Calculated properties

## ZnHfO3 (space group #148)
r²SCAN results
density: 8.407 g/cm³
mean distance to the nearest neighbour: 2.032 Å
lattice constant a: 5.334 Å
lattice constant c: 14.04 Å
mean distance from the Zn site to its 6 nearest neighbours: 2.162 Å

## Cu2SnSiP4 (space group I-4)
BEEF-vdW results
density of states within about 0.2 eV of the Fermi level: 0.525 states/eV per atom